Calculated properties

LAK with a full core hole on r2SCAN geometries run on amorphous GaZnO_x (Ga/Zn = 1/2), O atom (neighbours Zn at 1.94 Å (which has 3 O), Ga at 1.95 Å (4 O), Zn at 2.02 Å (4 O), Zn at 2.14 Å (5 O); 3.47 Å from the defect) at an O vacancy (charge +2; the missing O was bonded to 1 Ga and 3 Zn; nearest metals Zn at 2.3 Å, Zn at 2.4 Å, Zn at 2.7 Å, Ga at 3.0 Å and Ga at 3.5 Å) (remark: such values missed their lab check; a learned potential made the glass) finished: O K-edge absorption onset shift relative to the same atom without the defect = -0.14 eV, ΔE_centroid (O K-edge XAS, relative to the same atom without the defect) = -0.04 eV
rev-vdW-DF2 run on MoO2Br2 adsorbed on Mo(110) already carrying 3.6 C2H5 adsorbates per square nanometre, cell cross-section 1.12 nm^2 (remark: the layer rearranges into a higher form than its reference, and a lower one may exist) finished: ΔΦ (after minus before adsorption) = 0.98 eV
harmonic transition-state theory on r2SCAN+rVV10//rev-vdW-DF2 run on bond scission step Al(CH3)2Cl* → Al(CH3)2* + Cl* on the Al/Sc-terminated (111) facet of Al3Sc at an initial coverage of 7.7 Br* per nm², cell cross-section 1.16 nm^2 (remark: the same calculation in rev-vdW-DF2 missed its lab check on clean surfaces' barriers; the saddle has no imaginary mode on a rigid slab; the saddle is mainly another motion than the bond's breaking; may be too fast, as any rise to the separated fragments isn't counted) finished: log10(kf/s⁻¹) at 200 °C = -0.1, log10(kf/s⁻¹) at 300 °C = 1.8, log10(kf/s⁻¹) at 400 °C = 3.1
r2SCAN+rVV10 on rescaled rev-vdW-DF2 geometries run on N diffusion toward the bulk at the Sc-terminated ScSi(010) surface, axes c < a < b, 1.7 N atoms/nm², from its most stable site up to 2.15 Å deep to that 2.15 to 4.3 Å deep (remark: not checked against measurements; not the effective barrier, as the route passes a lower minimum that would trap the atom) finished: ETS − EIS without zero-point energy = 0.49 eV
TASK on r2SCAN+rVV10 geometries run on shorted FeCAP made of (001)-oriented Pca21 Hf0.5Zr0.5O2 and (100)-oriented, oxygen-terminated IrO2 electrodes, 8 cation planes thick, ordered alloy, rutile IrO2 strained to fit the film, abrupt single-domain model, polarization counted from cubic fluorite, with 1 O added for each outermost cation at its top interface, polarized away from the top interface (remark: not checked against measurements; the film became distorted at an interface; the reference film became distorted at an interface) finished: top-interface CBO shift from the stoichiometric-interface value = 0.30 eV
PBEsol on HSE06 geometries run on wurtzite GaN (P63mc), Cd on Ga's site next to Zn on Ga's site, charge 0, spin 1, about C1 symmetry, nucleus: Ga with 4 N at 1.94 to 1.95 Å, 4.77 Å from the atom with the most spin finished: ⁶⁹Ga quadrupole coupling constant = 6.99 MHz, local spin population from Voronoi analysis = 0.000 electrons
HSE06-D3(BJ)//r2SCAN+rVV10 run on MgF2(110), ligand transfer F* + HCOOH → HCOO* + HF, which hands HCOO to a top Mg atom (originally bonded to 5 F), 1.58 nm² cell (remark: r2SCAN+rVV10 missed its lab check on barriers; a lower path may exist) finished: activation energy Ea, referenced to the adsorbed state = 1.29 eV, energy of the TS referenced to the separated reactants = -0.21 eV, energy barrier of the back reaction from the adsorbed products = 1.31 eV, overall activation barrier including product desorption (maximum energy increase from any state to a subsequent one) = 1.29 eV
HSE06 on r2SCAN geometries run on amorphous InGaO_x (In/Ga = 1/2), O atom (bonded to 3 In and 1 Ga; 3.24 Å from the defect) at interstitial H (charge -1; as a hydroxyl; nearest metals In at 2.5 Å, In at 2.5 Å, Ga at 2.5 Å, Ga at 2.6 Å and In at 2.6 Å) (remark: such values missed their lab check; a learned potential made the glass; metals trap two of the electrons, and in HSE06 such forms are almost never as stable as charge +1; the sign means little, as η is near 1) finished: oxygen-17 quadrupolar coupling C_Q = -3.73 MHz
r2SCAN on r2SCAN+rVV10 geometries run on a-HfAl2O5, reaction Al-O + HCl → Al-Cl + H-O of one molecule with one Al-O bond, site-averaged over 3 representative bonds (remark: the same calculation in r2SCAN+rVV10 missed its lab check on reaction energies; a learned potential made the glass; the search is unsure in glasses with a metal; many such bonds gave no path; at some sites the attacked bond doesn't fully break; at some sites it includes a lasting rearrangement of the glass) finished: net reaction energy E_rxn (reference: molecule in vacuum and empty glass matrix, negative values favorable) = 2.31 eV
LAK on r2SCAN geometries run on amorphous GaZnO_x (Ga/Zn = 1/1), O atom (bonded to 2 Ga and 1 Zn; to 1 Ga and 2 Zn without the defect; 2.34 Å from the defect) at an O vacancy (charge +2; the missing O was bonded to 2 Ga and 1 Zn; nearest metals Ga at 1.9 Å, Zn at 2.0 Å, Ga at 2.7 Å, Ga at 3.3 Å and Zn at 3.4 Å) (remark: such values missed their lab check; a learned potential made the glass) finished: oxygen-17 quadrupolar coupling C_Q = 4.52 MHz
rev-vdW-DF2//r2SCAN+rVV10 run on fluorinated α-Al2O3 (0001) surface with an F coverage of 15.3 nm⁻², ligand transfer F* + B(CH3)3 → CH3* + BF(CH3)2, which hands CH3 to a top Al atom (originally bonded to 3 O and 3 F), 1.37 nm^2 surface supercell (remark: not checked against measurements; a surface atom is also pulled from its site) finished: reaction energy with products still adsorbed, relative to the separated reactants = 1.76 eV
r2SCAN+rVV10 run on wurtzite-structure GaN containing 8.33 at.% magnesium and 8.33 at.% germanium relative to total cations, unstressed, one Ga40Mg4Ge4N48 SQS, uniform polarity inversion across the flat-layer hexagonal state (remark: this method missed its lab check; real films switch at far lower fields) finished: intrinsic coercive field from the maximum slope of the switching path, forward = 40.9 MV/cm, backward intrinsic coercive field (maximum-slope estimate from the switching path) = 40.6 MV/cm
RPBE on r2SCAN geometries run on β-Si3N4(0001) with 6.0 F and 6.0 NH per nm², recoil ejection of NH from the surface, kick 25° from the outward normal at a random open azimuth to the group NH as a whole, which has 2 N-Si bonds to the surface and whose N lies 1.32 Å below the highest atom, 1.50 nm² cell at 0 K (remark: not checked against measurements) finished: frozen-fragment dissociation energy for loss of neutral NH = 6.87 eV
DD-r2SCAN run on disilicon dinitride oxide (Cmc21), carbon–nitrogen complex (C_N–N_O), energetically preferred configuration in each charge state (remark: the supercell may bias an open shell's anisotropy; not checked against measurements) finished: biaxial strain coefficient of the formation energy ((001) plane, tensile strain positive) in charge state +1, Fermi energy at the valence-band maximum = 143 meV/%, strain derivative of the defect formation energy under uniaxial tension along [100], charge state +1, Fermi level at the VBM = 140 meV/%
HSE06 run on N at the O site near the GaN(0001) interface with Al2O3 on top, interface 1: amorphous Al2O3 on the (0001) Ga-terminated face of GaN, site 1.1 Å into the Al2O3, bonded to 2 Al + 1 Ga (remark: one site in one model; shallow levels aren't counted; includes a wider rearrangement of the stack; its depth differs with its charge) finished: equilibrium charge state with EF = E_VBM of GaN = 2 e, stable charge state at the CBM of GaN = -1 e
optB88-vdW//rev-vdW-DF2 run on reaction Ti(N(CH3)2)4(g) + 3 AlH3(N(CH3)3)(g) → Al3Ti(s) + 3 N(CH3)3(g) + 4 CH3NCH2(g) + 13/2 H2(g) (remark: this method missed its lab check, putting depositions too far uphill) finished: reaction energy (electronic) = 5.80 eV, ΔG_rxn (200 °C, each gas at 1 bar) = -0.89 eV, ΔG_rxn (300 °C, each gas at 1 bar) = -2.11 eV, ΔG_rxn (400 °C, each gas at 1 bar) = -3.33 eV
G0W0@ωB97X-D3(BJ)//ωB97X-D3(BJ) run on gaseous Al(EtCp)Me, name: (ethylcyclopentadienyl)(methyl)aluminium (remark: not checked against measurements) finished: binding energy of the occupied level numbered 13 from the HOMO, degenerate sets counted once = 14.3 eV, binding energy of the occupied level numbered 14 from the HOMO, degenerate sets counted once = 14.9 eV, binding energy of the occupied level numbered 15 from the HOMO, degenerate sets counted once = 15.5 eV, binding energy of the occupied level numbered 16 from the HOMO, degenerate sets counted once = 16.9 eV, binding energy of the occupied level numbered 17 from the HOMO, degenerate sets counted once = 17.8 eV, binding energy of the occupied level numbered 18 from the HOMO, degenerate sets counted once = 18.2 eV
r2SCAN+rVV10//rev-vdW-DF2 run on reaction SiN(CH3)2* → N(CH3)2* + Si* on Ru/Si-terminated CsCl-type RuSi(110) precovered with 6.2 C per nm², cell cross-section 0.97 nm^2 (remark: the same calculation in rev-vdW-DF2 missed its lab check on clean surfaces' barriers; the surface itself rearranges; the layer rearranges into a higher form than its reference, and a lower one may exist; an adsorbed state may be short-lived; the saddle has no imaginary mode on a rigid slab; may include a further rebuilding of the surface; the barrier may be too low, as DFT didn't follow the whole path; the saddle is mainly another motion than the bond's breaking) finished: forward barrier Ea,fwd, referenced to the adsorbed reactant = 1.05 eV
LAK on r2SCAN geometries run on amorphous In-Ga-Zn oxide (In:Ga:Zn = 1:4:1), Ga atom (bonded to 5 O; 3.84 Å from the defect) at an O vacancy (charge 0; the missing O was bonded to 1 Ga and 2 Zn; nearest metals Zn at 1.5 Å, Ga at 1.7 Å, Zn at 1.9 Å, Ga at 3.2 Å and In at 3.6 Å) (remark: such values missed their lab check; a learned potential made the glass; includes a lasting rearrangement of the glass) finished: ⁷¹Ga quadrupole coupling C_Q (eQV_zz/h) = -10.8 MHz
r2SCAN+rVV10 run on polar o-Hf0.5Zr0.5O2 co-doped on the cation sublattice with Al (6.25%) and Ta (6.25%), film orientation (001), 0% biaxial strain, Hf14Zr14Al2Ta2O64 simulation cell, one quasi-random structure finished: cell volume normalized per cation site = 33.06 Å^3, avg. polar displacement of anions vs. ideal fluorite lattice sites = 0.256 Å, mean of the two in-plane normal stresses (positive in tension) = 0.0 GPa
rev-vdW-DF2 run on surface dissociation step RuH2(PF3)4* + * → RuH(PF3)4* + H* on Al/Ru-terminated RuAl(110) (remark: an earlier saddle may be higher; further bonds break past the saddle) finished: Ru–H distance in the transition state, breaking bond = 1.89 Å, TS imaginary mode frequency with a frozen slab (absolute value) = 315 cm-1, net Bader charge of the adsorbate at the transition state = -0.50 e, ZPE(TS) − ZPE(reactant state) = -0.02 eV
harmonic transition-state theory on optB88-vdW//rev-vdW-DF2 run on reaction Ir(EtCp)(cod)* + O* → Ir(cyclo[CCH2CH2CHCHCH2CH2CH])(EtCp)* + OH* on Ir(211), cod: 1,5-cyclooctadiene (remark: the same calculation in rev-vdW-DF2 missed its lab check on barriers; an adsorbate's ring lies on the surface, and has nearly left its metal; the barrier may be far too high, as the path may not begin at the reactant's lowest pose) finished: log10 of the forward rate constant in site⁻¹ s⁻¹ at 200 °C and unit coverages = 3.0, log10 of the forward rate constant in site⁻¹ s⁻¹ at 300 °C and unit coverages = 4.7, log10 of the forward rate constant in site⁻¹ s⁻¹ at 400 °C and unit coverages = 5.9, log10 of the reverse rate coefficient in s⁻¹ per surface site at 300 °C, for unit coverages of the reacting species = -6.4
HSE06 run on 4H-carborundum, beryllium–magnesium complex (Be_Si–Mg_Si), 4H polytype, charge 0, spin 1, on the hexagonal site of Si and the hexagonal site of Si, about C1 symmetry, nucleus: C with 3 Si at 1.85 to 1.86 Å and 1 Mg at 2.16 Å, 3.39 Å from the atom with the most spin (remark: may be spin-contaminated) finished: smallest-magnitude principal component of the carbon-13 HFC tensor = 4.28 MHz, middle principal component of the carbon-13 HFC tensor (ordered by magnitude) = 5.52 MHz, A(¹³C) principal value (largest in magnitude) = 56.8 MHz, core polarisation term of the ¹³C isotropic HFCC = -21.0 MHz
r2SCAN ΔSCF on r2SCAN+rVV10 geometries run on hydroxylated (111)-oriented slab of bixbyite In2O3 with 3.4 bridged OH groups per nm², surface O atom (bonded to In, and to Zr of the adsorbate; 0.6 Å above the adsorbate-free surface's top heavy atom) beside the adsorbed product of the step O-H* + ZrCp(NMe2)3 → O-Zr(C5H5)(NMe2)2* + HNMe2, surface coverage 0.56 nm⁻² (remark: its lab check passed, but had no case like this; the product may have lower forms) finished: O 1s core-level binding energy (CLBE, from the surface's pre-adsorption vacuum level, aligned to one measured peak) = 534.17 eV, XPS chemical shift of O 1s from the substrate component = 0.30 eV, ΔBE_initial(O 1s) vs. substrate peak = 0.10 eV, final-state component of the O 1s CLS (referenced to the substrate line) = 0.20 eV
r2SCAN+rVV10//rev-vdW-DF2 run on reaction SiH4* + Cl* → SiH3* + HCl* on Ni-terminated δ-Ni2Si(100) (axes b < a < c) precovered with 5.7 Cl per nm², cell cross-section 1.05 nm^2 (remark: the same calculation in rev-vdW-DF2 missed its lab check on clean surfaces' barriers; the barrier may be too high, as the path starts above the reactants' lowest state) finished: activation energy relative to the separately adsorbed reactants = 1.84 eV, ΔEa,app (covered − clean), with gas-phase reference states = 1.22 eV
HSE06 run on zinc-blende GaP (F-43m), interstitial H, net spin 0 μB at charge +1 and 1 μB at charge 0, in a metastable form at charge 0 (remark: one charge is never the lowest (negative U); such values missed their lab check) finished: PL band width W(0 K) for electron capture by the +1 state = 0.10 eV, emission linewidth at 0 K for hole capture by the 0 charge state = 0.24 eV
r²SCAN run on GaN:Al (P6₃mc) with [Al] = 6.1×10²⁰ cm⁻³ (1.39% of Ga sites), neutral dopants in a periodic supercell, lattice constants fixed at the undoped r2SCAN values, 3m site symmetry (remark: not checked against measurements) finished: interatomic distance from Al averaged over its first nearest neighbors (1NN) = 1.893 Å, smallest interatomic separation between Al and its nearest neighbors (NN) = 1.891 Å, largest first-shell Al–neighbor separation = 1.898 Å, Al off-center displacement = 0.00 Å, average nearest-neighbor distance of the replaced atom in the undoped crystal = 1.948 Å
HSE06 run on elemental silicon, platinum–fluorine complex (Pt_Si–F_i), energetically preferred configuration in each charge state finished: change in defect formation energy at +1.5% volumetric strain under hydrostatic deformation, charge state 0 = -102 meV, ΔEf at +2% biaxial strain in the (001) plane, lowest-energy defect orientation, q = 0 = -333 meV, strain-induced shift in formation energy for the lowest-energy defect orientation, uniaxial stress along [110], +1% strain, q = 0 = -141 meV
r2SCAN+rVV10 run on dried amorphous SiO2, with strained, exposed Si and 1.4 free OH per nm², reaction O-H* + InMe3 → O-InMe2* + CH4 (first ligand exchange), slab area 1.45 nm² per cell (remark: one patch of a glass that a learned potential made; charges from the smooth valence density) finished: q_Bader(reacting O) at the TS = -1.49 e, q_Bader(reacting H) at the TS = 0.52 e, q_Bader(reacting In) at the TS = 1.34 e, q_Bader(reacting C) at the TS = -0.41 e
harmonic transition-state theory on RPBE//rev-vdW-DF2 run on the reaction HfH(NH2)F* → Hf(NH2)F* + H* on Hf/N-terminated HfN(100) finished: log10(kf/s⁻¹) at 200 °C = 6.5, log10(kf/s⁻¹) at 300 °C = 7.7, log10(kf/s⁻¹) at 400 °C = 8.6, log10 of the reverse rate coefficient in s⁻¹ per surface site at 300 °C, for unit coverages of the reacting species = 9.0
transition-state theory on PBEsol with r2SCAN+rVV10's prefactor run on a single Bi adatom on Zn(0001) (remark: the same calculation in r2SCAN+rVV10 missed its lab check on barriers) finished: single-path hopping rate in the most favorable direction at 25 °C = 2.9e+10 s⁻¹, single-path hopping rate in the most favorable direction at 100 °C = 6.4e+10 s⁻¹
GGA-PBEsol run on Sr+Ta co-substituted HfO2 with the tetragonal P42/nmc structure (cation-site fractions: 3.12% Sr, 6.25% Ta), σ = 0, single SQS configuration, Hf29Ta2SrO64 (remark: the same calculation in r2SCAN+rVV10 missed its lab check; the tetragonal cell is distorted, and is tetragonal only on average) finished: mean static k value at fixed strain = 30.7, lowest principal low-frequency permittivity at constant strain, electronic plus ionic = 25.3, intermediate principal static dielectric constant (strain-clamped) = 32.1, maximum principal static dielectric constant, strain-clamped = 34.7